DFT results

ωB97X-D3(BJ) gives the saddle point for the gas-phase Nb(CH₃)₃Cl₂ + CH₃OH → Nb(CH₃O)(CH₃)₂Cl₂ + CH₄ protonolysis reaction (singlet-state reaction) a length of the breaking Nb–C bond of 2.39 angstrom, a Mayer bond order of the breaking Nb–C bond of 0.73, a length of the breaking H–O bond of 1.16 angstrom, a Mayer bond order of the breaking H–O bond of 0.48, a r_Nb–O (forming bond) of 2.10 angstrom and a Mayer bond order of the incipient Nb···O bond of 0.51.
ωB97X-D3(BJ) predicts that gaseous Nb(CF3)Cl4⁺ (doublet, cation of: tetrachloro(trifluoromethyl)niobium) has an interatomic distance d(Nb-C) of 2.961 angstrom, a distance from central Nb to ligand Cl of 2.198 angstrom, a smallest ∠(C–Nb–Cl) of 75 deg, a maximum C–Nb–Cl valence angle of 180 deg, a smallest Cl–Nb–Cl valence angle of 104 deg and a maximum bond angle θ(Cl-Nb-Cl) of 114 deg.